We ran PBEsol on Si3Ge2Sn (space group Imm2, No. 44) and found that its first-shell Si bond distance (max.) is 2.557 angstrom.

When PtNiSi2 (space group Pmc21, No. 26) (+3% isotropic strain within the (100) plane) is calculated with PBE, the first-shell Si bond distance (max.) is 2.772 angstrom and the relative change in the (100) interplanar spacing is -3.713 %.

We ran PBEsol on SnSi6Ge7 (space group C2, No. 5) (-1% isotropic strain within the (100) plane) and found that its first-shell Si bond distance (max.) is 2.415 angstrom and its relative change in the (100) interplanar spacing is 0.703 %.

When GeSiO4 (space group C2, No. 5) ([100] axis strained uniaxially by +0.75%) is calculated with PBE, the first-shell Si bond distance (max.) is 1.648 angstrom and the mean transverse normal strain is -0.206 %.

We ran r2SCAN on NiSi (space group Pmmn) and found that its first-shell Si bond distance (max.) is 2.372 angstrom.

When TiNiSi4 (space group F222, No. 22) (under an applied pressure of 5 GPa) is calculated with PBEsol, the first-shell Si bond distance (max.) is 2.649 angstrom and the volumetric change is -3.151 %.

When HfNbTi2Si4 (space group Pmmm, No. 47) (+1% isotropic strain within the (001) plane) is calculated with PBEsol, the first-shell Si bond distance (max.) is 2.980 angstrom and the relative change in the (001) interplanar spacing is -1.013 %.

When SnGeSi2O8 (space group C2, No. 5) (-2% isotropic strain within the (010) plane) is calculated with r2SCAN, the first-shell Si bond distance (max.) is 1.627 angstrom and the relative change in the (010) interplanar spacing is 0.905 %.